Simulation summary

We ran PBEsol on a sheet of ordered PtSe1.25S0.75 (remark: doubtful) and found that its electron affinity is 4.36 eV.

We ran PBEsol on the α-quartz SiO2 (0001) surface [P3221] (7.3 Å film) and found that its electron affinity is 4.92 eV. Experimentally, SiO2 (amorphous) has an electron affinity of 0.9 eV (298 K).